Computed values

Task: estimate the r2SCAN result for Be27PoS26 [R3m].
Answer: magnetic moment 0.0 Bohr magnetons per atom

Q: What does r2SCAN+rVV10 give for rhombohedral Na<sub>2</sub>Pb<sub>2</sub>TeSe<sub>2</sub> [R-3m]?
A: The V/N is 29 Å³ per atom.

Q: What does r2SCAN give for a (001)-oriented surface of tetragonal AlSF [P4<sub>2</sub>/mmc]?
A: The surface energy is 0.8 J/m².

Q: What does r2SCAN+rVV10 give for tetragonal KCo<sub>4</sub>Ga<sub>5</sub> [P4/nmm]?
A: The V/N is 17 Å³ per atom.

Q: What does r2SCAN give for a (10-14)-oriented surface of rhombohedral Sc<sub>2</sub>GeAs [R-3m]?
A: The surface energy is 0.8 J/m².

Q: What does r2SCAN give for a (123)-oriented surface of tetragonal LiMgMn<sub>2</sub>Te<sub>4</sub> [I-4]?
A: The surface energy is 0.4 J/m².

Q: What does r2SCAN give for Ni21Sn2B20 [I4/mmm]?
A: The elastic shear modulus is 91 GPa and the tensile modulus is 244 GPa.

Q: What does HSE06 give for trigonal Li<sub>6</sub>HfZr<sub>2</sub>N<sub>6</sub> [P-31m]?
A: The calculated E<sub>gap</sub> is 2.8 eV.